DFT results

cubic W₆Co₆B [Fd3̄m, #227] by DFT-PBE → lattice constant a 10.92 Å
TaNbC [P-3m1] by DFT-PBE → lattice constant a 3.131 Å, lattice constant c 9.945 Å, density 11.24 g/cm³, mean distance to the nearest neighbour 2.196 Å, shortest distance from C to its first shell of neighbours 2.192 Å, longest distance from C to its first shell of neighbours 2.202 Å
GaAlO3 [Cm], -2.4% biaxial strain in the (100) plane by DFT-PBEsol → lattice constant a 12.33 Å, lattice constant b 2.912 Å, lattice constant c 5.600 Å, density 4.905 g/cm³, mean distance to the nearest neighbour 1.816 Å, shortest distance from O to its first shell of neighbours 1.766 Å
orthorhombic ordered Hf₀.₂₅Ti₀.₇₅O₂ [Immm, #71] by DFT-PBEsol → lattice constant a 6.023 Å, lattice constant b 6.551 Å, lattice constant c 6.598 Å, density 5.742 g/cm³, mean distance to the nearest neighbour 1.957 Å, shortest distance from O to its first shell of neighbours 1.935 Å
Ga2AsSb [Pmm2], +1% biaxial strain in the (001) plane by DFT-PBE → lattice constant a 4.283 Å, lattice constant b 12.90 Å, lattice constant c 5.908 Å, density 5.131 g/cm³, mean distance to the nearest neighbour 2.564 Å, shortest distance from Sb to its first shell of neighbours 2.652 Å
tetragonal CaOsO₃ [I4/mcm, #140], uniaxial [110] strain of +1.5% by DFT-PBE → lattice constant a 5.643 Å, lattice constant c 7.624 Å, density 7.616 g/cm³, mean distance to the nearest neighbour 2.068 Å, shortest distance from Ca to its first shell of neighbours 2.377 Å, longest distance from Ca to its first shell of neighbours 2.377 Å
tetragonal KBiHf₂O₆ [I4̄2m, #121] by DFT-r2SCAN → lattice constant a 5.693 Å, lattice constant c 8.330 Å, density 8.624 g/cm³, mean distance to the nearest neighbour 2.183 Å
Ti2HfCN2 [Immm], at 8 GPa by DFT-PBE → lattice constant a 3.066 Å, lattice constant b 4.388 Å, lattice constant c 9.176 Å, density 8.452 g/cm³, mean distance to the nearest neighbour 2.158 Å, shortest distance from Ti to its first shell of neighbours 2.145 Å
rhombohedral ordered Sn₀.₂₅Si₀.₇₅O₂ [R3m, #160] by DFT (LDA) → lattice constant a 5.383 Å, lattice constant c 27.24 Å, density 2.412 g/cm³, mean distance to the nearest neighbour 1.617 Å
orthorhombic AlB₃N₄ [Imm2, #44], under 1.5 GPa by r²SCAN+D3(BJ) → lattice constant a 2.617 Å, lattice constant b 26.44 Å, lattice constant c 4.467 Å, density 2.480 g/cm³, mean distance to the nearest neighbour 1.493 Å, shortest distance from B to its first shell of neighbours 1.398 Å
orthorhombic AlB₅N₃P₃ [Amm2, #38], under 6 GPa by PBE+D3(BJ) → lattice constant a 5.778 Å, lattice constant b 2.763 Å, lattice constant c 16.04 Å, density 2.801 g/cm³, mean distance to the nearest neighbour 1.607 Å, shortest distance from P to its first shell of neighbours 1.749 Å
defect chalcopyrite mercury gallium selenide [I4̄, #82], uniaxial [001] strain of -0.75% by DFT-PBEsol → lattice constant a 5.745 Å, lattice constant c 10.73 Å, density 6.150 g/cm³, mean distance to the nearest neighbour 2.457 Å, shortest distance from Ga to its first shell of neighbours 2.423 Å, longest distance from Ga to its first shell of neighbours 2.428 Å; vs expt.: unstrained HgGa2Se4 (defect chalcopyrite, I-4): a = 5.715, c = 10.78 Å (298 K), density = 6.18 g/cm³